crystal	case	theory	remark	result
bare Cu(110) slab	reaction Ru(EtCp)2 → C14H17Ru* + H* (by C-H scission; Ru(EtCp)2 = bis(ethylcyclopentadienyl)ruthenium) at a full inhibitor layer of (dimethylamino)trimethylsilane (bound by SiMe3(NMe2) → SiC5H14N* + ½ H2; 1.9 per nm²), 1.08 nm² cell, gas at 10 Pa	transition-state theory on rev-vdW-DF2//r²SCAN+rVV10	not checked against measurements; with estimated vibrations	Arrhenius activation energy referenced to the adsorbed state at 250 °C 1.82 eV; log10 of the rate constant from the adsorbed state in s⁻¹ at 250 °C -3.9; log10 of the backward rate constant (s⁻¹) at 250 °C 4.9; log10 of the reaction probability per surface collision at 250 °C -16.5
clean (100) surface of TiN	reaction Mo(cht)(CO)3 → Mo(cht)(CO)2* + CO* (and then CO leaves to the gas; Mo(cht)(CO)3 = tricarbonyl(cycloheptatriene)molybdenum) at a full inhibitor layer of pyridine (bound by pyridine → C5H4N* + ½ H2; 4.5 per nm²), less one molecule per cell,, 1.78 nm² cell	rev-vdW-DF2//r²SCAN+rVV10	not checked against measurements; a spectator ligand has slipped on or left its metal; an unconfirmed saddle	ETS relative to the separated reactants 1.48 eV; ETS(inhibited) − ETS(uninhibited), each at its best site 2.06 eV
bare W(110) slab	reaction WF6 → WF5* + F* at a full inhibitor layer of aniline (bound by aniline → C6H6N* + ½ H2; 2.7 per nm²), less one molecule per cell,, 1.48 nm² cell, gas at 10 Pa	transition-state theory on r²SCAN+rVV10	not checked against measurements; the product can fall back, so it assumes a further step that takes 1 s; with estimated vibrations	log₁₀ of the net reaction rate per surface site (s⁻¹) at 250 °C, side reactions ignored 1.0; log₁₀ of the net reaction rate per surface site (s⁻¹) at 400 °C, side reactions ignored 1.0; log₁₀ of the net reaction rate per surface site (s⁻¹) at 550 °C, side reactions ignored 1.0
a-InGaZnO4 slab with 6.9 surface OH per nm²	reaction O-H* + Ru(EtCp)2 → O-Ru(EtCp)* + EtCpH (Ru(EtCp)2 = bis(ethylcyclopentadienyl)ruthenium) at a full inhibitor layer of aniline (bound by aniline + OH* → C6H6N* + H2O; 4.3 per nm²), 1.16 nm² cell, gas at 10 Pa	transition-state theory on HSE06-D3(BJ)//r²SCAN+rVV10	not checked against measurements; a higher saddle may lie on the way; one patch of a glass that a learned potential made; the slab has a lower form; with estimated vibrations	log₁₀ of the net reaction rate per surface site (s⁻¹) at 150 °C, side reactions ignored -43.1; log₁₀ of the net reaction rate per surface site (s⁻¹) at 250 °C, side reactions ignored -35.2; log₁₀ of the net reaction rate per surface site (s⁻¹) at 350 °C, side reactions ignored -29.8
a-SiO2 slab with 4.1 surface OH per nm²	dicobalt hexacarbonyl tert-butylacetylene adsorbed on a full inhibitor layer of (dimethylamino)trimethylsilane (bound by SiMe3(NMe2) + H* → SiC3H9* + C2H7N; 2.8 per nm²), 1.45 nm² cell, gas at 10 Pa	transition-state theory on optB88-vdW//r²SCAN+rVV10	not checked against measurements; one patch of a glass that a learned potential made; the slab has a lower form; with estimated vibrations	base-10 logarithm of the equilibrium fractional coverage of the intact adsorbate at 250 °C, without reactions -7.2
hydroxylated monoclinic HfO2(-111), with 2.3 terminal OH and 2.3 bridging OH per nm²	reaction Ru(tmm)(CO)3 → Ru(tmm)(CO)2* + CO (Ru(tmm)(CO)3 = tricarbonyl(trimethylenemethane)ruthenium), 1.31 nm² cell	r²SCAN+rVV10	this method missed its lab check on barriers	activation energy from the adsorbed state 1.49 eV; ETS relative to the separated reactants 0.54 eV
bare Mo(110) slab	H2 adsorbed on a full inhibitor layer of N,N-dimethylaniline (bound by PhNMe2 → C8H10N* + ½ H2; 2.0 per nm²), 1.54 nm² cell, gas at 10 Pa	transition-state theory on optB88-vdW//r²SCAN+rVV10	r2SCAN+rVV10 missed its lab check on layers' densities and losses	base-10 logarithm of the equilibrium fractional coverage of the intact adsorbate at 250 °C, without reactions -7.0
bare Ru(0001) slab	tricarbonyl(trimethylenemethane)ruthenium adsorbed on a full inhibitor layer of (tert-butyl)(dimethylamino)dimethylsilane (bound by SiMe2(tBu)(NMe2) → SiC8H20N* + ½ H2; 1.9 per nm²), less one molecule per cell,, 1.57 nm² cell	r²SCAN+rVV10	-	shortest Ru_mol···Ru_surf contact 2.59 Å; nearest-neighbor distance from the molecule's C to surface Ru 2.00 Å; height of the precursor Ru atom above the topmost heavy atom of the undisturbed layer -3.5 Å; net Bader charge on the adsorbed molecule -1.54 e
bare TiN(100) surface versus an amorphous SiO2 surface with 4.1 OH per nm²	initial uptake of trihydrido(trimethylamine)aluminium with no inhibitor, precursor at 10 Pa	transition-state theory on optB88-vdW//r²SCAN+rVV10 (no better than guessing on published processes)	r2SCAN+rVV10 missed its lab check on sticking probabilities; first steps on ideal surfaces, not a film's selectivity; one patch of a glass that a learned potential made; the slab has a lower form; this approach missed its lab check on selectivity; uptake on TiN(100) may be too high	log₁₀(r(TiN(100))/r(SiO2)), T = 150 °C 0.0; log₁₀(r(TiN(100))/r(SiO2)), T = 250 °C 0.0
bare Co(0001) slab	reaction [C4H9S]* + CoCp2 → C5H5* + [C4H9S]Co(C5H5) (CoCp2 = bis(cyclopentadienyl)cobalt) at a full inhibitor layer of butanethiol (bound by BuSH → C4H9S* + ½ H2; 6.1 per nm²), less one molecule per cell,, 1.47 nm² cell	optB88-vdW//r²SCAN+rVV10	not checked against measurements; a structure isn't fully relaxed; an inhibitor lifts off the surface, over an unknown barrier; from a constrained structure, not a true saddle; its electronic state is in doubt	ETS relative to the separated reactants 1.93 eV; activation energy from the adsorbed state 2.61 eV
hydroxylated monoclinic ZrO2(-111), with 4.5 bridging OH per nm²	reaction Ru(acac)2(CO)2 → Ru(acac)2(CO)* + CO (Ru(acac)2(CO)2 = bis(acetylacetonato)dicarbonylruthenium), 1.33 nm² cell, gas at 10 Pa	transition-state theory on ωB97M-V//r²SCAN+rVV10	r2SCAN+rVV10 missed its lab check on sticking probabilities; crowded by its periodic images; includes a rearrangement of the surface; the adsorbed molecule has a nearly broken bond; with estimated vibrations	log10 of the rate constant from the adsorbed state in s⁻¹ at 250 °C -10.0
a-Al2O3 slab with 7.2 surface OH per nm²	MoO2Cl2 adsorbed on a full inhibitor layer of pinacolborane (bound by HBpin + H* → BC6H12O2* + H2; 2.7 per nm²), less one molecule per cell,, 1.11 nm² cell	transition-state theory on rev-vdW-DF2//r²SCAN+rVV10	not checked against measurements; one patch of a glass that a learned potential made; the slab has a lower form; with estimated vibrations	kB T² d ln k_des/dT for molecular desorption at 400 °C 1.14 eV; log10[k_des,mol (s⁻¹)] at 250 °C 7.4; log10[k_des,mol (s⁻¹)] at 400 °C 9.9; log10[k_des,mol (s⁻¹)] at 550 °C 11.4